Calculated properties

AgAlSSe [Cc, No. 9] / PET-OMat-S (machine-learned potential) / bulk modulus 57 GPa
BaBeAsH [P3m1, No. 156] / r2SCAN meta-GGA / bulk modulus 57 GPa
ScTiNi4AlGa [Imm2] / SevenNet-0 (machine-learned potential) / bulk modulus 137 GPa
LaCN$_2$F [P2$_1$/m, No. 11] / PET-MAD-S 1.6 (machine-learned potential) / bulk modulus 82 GPa
TaRbCs2S2Se2 [No. 42] / r2SCAN meta-GGA / bulk modulus 15 GPa
Sr$_4$NiS$_6$ [R$\bar{3}$c, No. 167] / PET-OMat-S (machine-learned potential) / bulk modulus 44 GPa
NiAgCu$_3$ [R3m, No. 160] / DFT (PBEsol) / bulk modulus 164 GPa
InGa3Se4 [Pm-3m] / r2SCAN meta-GGA / bulk modulus 62 GPa
Zr$_2$AuAg [I4/mmm, No. 139] / DFT (PBEsol) / bulk modulus 130 GPa
BeCd$_4$Se$_2$S$_3$ [C2, No. 5] / DFT (PBEsol) / bulk modulus 63 GPa
Al$_7$BSb$_8$ [Imm2, No. 44] / PET-OMat-S (machine-learned potential) / bulk modulus 47 GPa
Sr2Ni3Pd3Sn [P1] / r2SCAN meta-GGA / bulk modulus 91 GPa